{"formula": "inverse perovskite InSc3N", "case": "+1.5% axial strain along [001] at fixed cross-section", "xc": "PBEsol", "average DOS within approximately ±0.2 eV of the Fermi level [states/eV per atom]": 0.474, "strain energy Es [meV per atom]": 2.553, "uniaxial stress (+ tensile, − compressive) [GPa]": 3.275}
{"formula": "Ni4PdAuFe2", "sg": "P4/mmm", "xc": "r2SCAN", "average DOS within approximately ±0.2 eV of the Fermi level [states/eV per atom]": 0.640, "DOS spin polarization near EF [%]": -60.17, "largest local magnetic moment (spin contribution) [μB]": 3.375, "orbital moment of the most magnetic element [μB]": 0.059}
{"formula": "Al3Ag2Sr", "sg": "P6/mmm", "xc": "MS0", "average DOS within approximately ±0.2 eV of the Fermi level [states/eV per atom]": 0.259}
{"formula": "VS (vanadium monosulfide)", "sg": "Pnma", "case": "uniaxially strained by -0.8% along [100]", "xc": "SCAN+rVV10", "average DOS within approximately ±0.2 eV of the Fermi level [states/eV per atom]": 0.853}
{"formula": "Al4CuCo5", "sg": "P4/mmm", "case": "in the unit cell of Ir5CuAl4", "xc": "PBEsol", "average DOS within approximately ±0.2 eV of the Fermi level [states/eV per atom]": 0.840, "DOS spin polarization near EF [%]": -48.63, "largest local magnetic moment (spin contribution) [μB]": 0.768}
{"formula": "Sc5FePd4", "sg": "P4/mmm", "xc": "PBEsol", "average DOS within approximately ±0.2 eV of the Fermi level [states/eV per atom]": 0.542}
{"formula": "AlPtYGe", "sg": "Cmcm", "case": "(001) biaxial strain, ε = -4.5%", "xc": "PBEsol", "average DOS within approximately ±0.2 eV of the Fermi level [states/eV per atom]": 0.423, "strain energy Es [meV per atom]": 46.36, "⟨σ∥⟩ (tension positive) [GPa]": -9.441}
{"formula": "Al3CuPtNi", "sg": "Pmm2", "case": "at p = 7.5 GPa", "xc": "AM05", "average DOS within approximately ±0.2 eV of the Fermi level [states/eV per atom]": 0.427}
{"formula": "Pt3TeSe3S2", "sg": "Cm", "case": "(010) biaxial strain, ε = -4.5%", "xc": "OFR2", "average DOS within approximately ±0.2 eV of the Fermi level [states/eV per atom]": 0.224}
{"formula": "Zr2Ni4GaSb", "sg": "P-3m1", "case": "-1% uniaxial strain along [1-100]", "xc": "r2SCAN", "average DOS within approximately ±0.2 eV of the Fermi level [states/eV per atom]": 0.503, "strain energy Es [meV per atom]": 0.970, "uniaxial stress (+ tensile, − compressive) [GPa]": -2.033}
{"formula": "PdCu5Sn2", "sg": "Pmm2", "xc": "PBEsol", "average DOS within approximately ±0.2 eV of the Fermi level [states/eV per atom]": 0.304}
{"formula": "Ti4PtAl5", "sg": "P4/mmm", "xc": "OFR2", "average DOS within approximately ±0.2 eV of the Fermi level [states/eV per atom]": 0.696}